Computed values

We ran GGA-PBEsol on C2 Nb1 Zr1 (R3m) and found that its formation enthalpy is -0.53 eV atom⁻¹. We ran LDA on Al1 In1 Zr8 (P4/m) and found that its formation enthalpy is -0.21 eV atom⁻¹. We ran AM05 on Ge1 Pd1 Y2 (Amm2) (remark: doubtful: it includes the strain energy of another functional's geometry) and found that its formation enthalpy is -0.89 eV atom⁻¹. We ran AM05 on YAgS2 (P2/m) and found that its formation enthalpy is -1.29 eV atom⁻¹. We ran GGA-PBEsol on O1 Zr3 (R-3c) and found that its formation enthalpy is -1.48 eV atom⁻¹. We ran TM on Al1 As1 P1 Y1 (Cc) and found that its formation enthalpy is -0.87 eV atom⁻¹. When Cu2 Hg1 S2 Se2 Sn1 (Fmm2) is calculated with MACE-MPA-0 (machine-learned potential), the formation enthalpy is -0.29 eV atom⁻¹. We ran BLYP on Ba2 Br1 H3 (P-3m1) and found that its formation enthalpy is -1.04 eV atom⁻¹. When Ac1 O6 S1 Sc1 (P312) is calculated with r²SCAN, the formation enthalpy is -2.52 eV atom⁻¹. When Ag1 Mg1 Sr4 (P4/mmm) is calculated with r²SCAN, the formation enthalpy is -0.09 eV atom⁻¹. We ran PET-OMat-S (machine-learned potential) on Pd4 W1 (R-3m) and found that its formation enthalpy is -0.03 eV atom⁻¹. We ran PET-MAD-S 1.6 (machine-learned potential) on K2NaH3F6 (C2/m) and found that its formation enthalpy is -2.41 eV atom⁻¹. We ran rMS-RPBEl on In3 Ti4 W1 (P4/mmm) (remark: doubtful: it includes the strain energy of another functional's geometry) and found that its formation enthalpy is -0.18 eV atom⁻¹. When Pd1 Si1 Ti1 (P-6m2) is calculated with vdW-DF, the formation enthalpy is -0.60 eV atom⁻¹. We ran PET-OMAD-S (machine-learned potential) on Mg2SeTe (R-3m) and found that its formation enthalpy is -1.02 eV atom⁻¹. We ran r2SCAN+SOC on Si2 Ta3 Zr1 (Fmm2) and found that its formation enthalpy is -0.64 eV atom⁻¹.